Formula & Case & Method & Remark & Activation energy E_a, referenced to the adsorbed state [eV] & E_TS − E_separated reactants [eV] & Reverse activation barrier relative to the adsorbed products [eV] & Highest overall barrier between any state and a later state, with the desorption step counted [eV] \\
\hline
non-crystalline SiO2 with 4.1 F atoms per square nanometre & ligand transfer F* + NbCl5 → Cl* + NbFCl4, which hands Cl to a top Si atom (originally bonded to 3 O and 1 F), 1.45 nm² surface cell & RPBE//r²SCAN+rVV10 & r2SCAN+rVV10 missed its lab check on barriers; one patch of a glass that a learned potential made; the surface is metastable, as it has a lower form & 1.14 & 1.57 & 0.95 & 1.57 \\